First-principles data

When Pt2Au [Fd-3m] is calculated with DFT-LDA, the electronic DOS in a window of about ±0.2 eV centered on the Fermi energy is 0.530 states/eV per atom.
We ran PET-OMAD-S (machine-learned potential) on YFeGa [P4/nmm] ((110) plane strained biaxially by -2%) and found that its mean atomic volume is 18 Å^3/atom.
We ran HSE06 hybrid DFT on Gd3O2F4 [I4/mmm] and found that its electronic DOS in a window of about ±0.2 eV centered on the Fermi energy is 0.125 states/eV per atom, its spin polarisation near the Fermi level is 71.79 % and its largest atomic spin magnetic moment is 7.056 μ_B.
We ran EAM (force field) on Pt5Cu7 [Cmmm] (using the Ni5Cu7 cell parameters) and found that its bulk modulus K is 257 GPa.
When MgMn2SeTe2 [Immm] is calculated with HSE06 hybrid DFT (remark: not the ground state; doubtful), the calculated band gap E_g is 0.3 eV.
When beta-WB [Cmcm] (-0.8% uniaxial strain along [010]) is calculated with r2SCAN meta-GGA, the distance from W to its farthest first-shell neighbor is 2.459 Å and the mean ε_trans is 0.264 %.
We ran OFR2 on Sc3Au2Ga [P4/mmm] and found that its heat of formation is -0.8 eV per atom.
When CrNi2S4 [P-1] is calculated with HSE06 hybrid DFT (remark: not the ground state), the electronic DOS in a window of about ±0.4 eV centered on the Fermi energy is 0.171 states/eV per atom, the spin polarisation near the Fermi level is 65.96 % and the largest atomic spin magnetic moment is 2.751 μ_B.
We ran HSE06 hybrid DFT on CoNi2Sn3 [P-3m1] (remark: doubtful: it relaxed to a cell whose proportions differ from the given one's by over 8%) and found that its heat of formation is 0.1 eV per atom.
We ran HSE06+D3 on C16H16N2S4 [P-1] (pressurized to 2 GPa) and found that its distance from S to its farthest first-shell neighbor is 1.781 Å and its relative volume variation is -12.18 %.
When CdLaAu2Zn2 [C2/m] (using the MgLaAu2Zn2 cell parameters) is calculated with r2SCAN meta-GGA, the θ_D^el is 197.3 K.
We ran MS-B86bl on In3AlNSb3 [P3m1] and found that its mean atomic volume is 29 Å^3/atom.
When tungsten mononitride (WN) [P63/mmc] (using the NbN cell parameters) is calculated with DFT-LDA, the electronic DOS in a window of about ±0.2 eV centered on the Fermi energy is 0.516 states/eV per atom.
When Hf3SSeTe4 [P3m1] is calculated with r2SCAN meta-GGA, the electronic DOS in a window of about ±0.2 eV centered on the Fermi energy is 0.151 states/eV per atom.
We ran HSE06 hybrid DFT on ScF3 [Pm-3m] (-2% uniaxial strain along [110]) and found that its calculated smallest direct gap is 9.254 eV.
We ran optB88-vdW on AgPd2Zn [P4/mmm] (P4/mmm symmetry prior to optimization) and found that its bulk modulus K is 130 GPa.